Q: What does SOGGA give for phosphorus on the selenium site (site 3 of 3) in TiSe₃ (titanium triselenide) (P2₁/m) (1 in 24) (remark: doubtful: it includes the strain energy of another functional's geometry)?
A: The substitution energy is 1.39 eV.

Task: estimate the PET-MAD-S 1.6 (machine-learned potential) result for Zr substituting for Sc (3-fold site) in Sc4InN3 (P63/mmc) (1 in 24).
Answer: substitution energy 0.43 eV

Task: estimate the r²SCAN result for vanadium on the silicon site (10-fold site) in Nb₅Si₃ (pentaniobium trisilicide) (Fmmm) (1 in 12).
Answer: substitution energy 2.98 eV

Task: estimate the r²SCAN result for manganese on the iron site (10-fold site) in Fe₆B₂Si (Immm) (1 in 24).
Answer: substitution energy -0.07 eV

Q: What does AM05 give for lead on the aluminum site in AgAlGeO₄ (I-4) (1 in 5) (remark: doubtful: it includes the strain energy of another functional's geometry)?
A: The substitution energy is 5.92 eV.

Q: What does SevenNet-l3i5 (machine-learned potential) give for manganese on the titanium site in TiNi₇ (Fm-3m) (1 in 4)?
A: The substitution energy is 1.67 eV.

Task: estimate the r²SCAN result for strontium on the hafnium site (4-fold site) in Hf₃Ge₂ (P4/mbm) (1 in 18).
Answer: substitution energy 3.10 eV

Task: estimate the SCAN result for Cd substituting for Al in Al (I4/mmm) (1 in 36) (remark: doubtful: it includes the strain energy of another functional's geometry).
Answer: substitution energy 0.45 eV

Q: What does PBEsol+D3 give for lead on the germanium site (next to 1 Al and 3 Ge) in AlGeP (P3m1) (1 in 8) (remark: doubtful: it includes the strain energy of another functional's geometry)?
A: The substitution energy is 1.16 eV.

Task: estimate the HSE06 result for aluminum on the germanium site in pyrochlore lutetium digermanate (1 in 8).
Answer: substitution energy -0.47 eV

Task: estimate the PET-OMAD-S (machine-learned potential) result for Pb substituting for Ga (site 3 of 3) in Ga3AlAs2Sb2 (Pm) (1 in 12).
Answer: substitution energy 1.24 eV

Task: estimate the HSE06 result for Mn substituting for Ti in Mg2TiO4 (P4122) (1 in 4).
Answer: substitution energy 4.67 eV

Q: What does MACE-MPA-0 (machine-learned potential) give for tin on the bismuth site (14-fold site) in Sr₈Bi₄OF₂ (I4/mmm) (1 in 8)?
A: The substitution energy is 0.86 eV.

Q: What does PBEsol give for arsenic on the tellurium site (site 1 of 4) in ordered Cd₀.₆₂₅Hg₀.₃₇₅Se₀.₅Te₀.₅ (Pm) (1 in 8)?
A: The substitution energy is 1.38 eV.

Q: What does MACE-MPA-0 (machine-learned potential) give for calcium on the copper site in stannite copper cadmium tin sulphide (1 in 8)?
A: The substitution energy is -2.58 eV.

Task: estimate the PET-OMAD-S (machine-learned potential) result for sodium on the lithium site in KLi₂LuSb₂ (P-3m1) (1 in 18).
Answer: substitution energy 0.46 eV

Q: What does HSE06 give for Au substituting for Ru (next to 6 Ru and 8 Zr) in Zr2Ru3In (P4/mmm) (1 in 12) (remark: doubtful)?
A: The substitution energy is 0.76 eV.

Task: estimate the PET-OMat-S (machine-learned potential) result for lanthanum on the niobium site in Nb₄O₅ (P4₂/nmc) (1 in 16).
Answer: substitution energy -0.46 eV

Task: estimate the PBEsol result for chlorine on the phosphorus site in Nb₄InC₂P (P-6m2) (1 in 4).
Answer: substitution energy 1.40 eV

Q: What does TM give for antimony on the beryllium site in BeCN₂ (I-42d) (1 in 12) (remark: doubtful: it includes the strain energy of another functional's geometry)?
A: The substitution energy is 5.34 eV.

Q: What does HSE06 give for zinc on the gallium site in a sheet of BiSb₂GaSe₆ (1 in 4) (remark: doubtful: it includes the strain energy of another functional's geometry)?
A: The substitution energy is 0.37 eV.

Q: What does r²SCAN give for selenium on the phosphorus site (site 2 of 2) in Ga₂NP (P1) (1 in 8)?
A: The substitution energy is 0.63 eV.

Task: estimate the r²SCAN result for tellurium on the germanium site in ZrGeO₄ (zirconium orthogermanate) (I4₁/a) (1 in 4) (remark: doubtful).
Answer: substitution energy 4.27 eV

Task: estimate the PBEsol result for tellurium on the sulfur site in Ta₂NbIn₂S₆ (C2) (1 in 18).
Answer: substitution energy 1.46 eV